Simulation summary

| Compound | Symmetry | Case | Theory | Remark | Result |
|---|---|---|---|---|---|
| IrRhNi$_{2}$Al$_{4}$ | #123 | (110)-oriented surface, 6.2 Å slab | DFT (PBEsol) | doubtful | density of states within about 0.2 eV of the Fermi level 0.494 states/eV per atom |
| Pd$_{6}$SnBi$_{2}$ | #8 | substitutional Ge on the Sn site (Ge$_{\mathrm{Sn}}$), substituted fraction x = 1/4 | optB88-vdW | doubtful: it includes the strain energy of another functional's geometry | substitution energy 0.34 eV |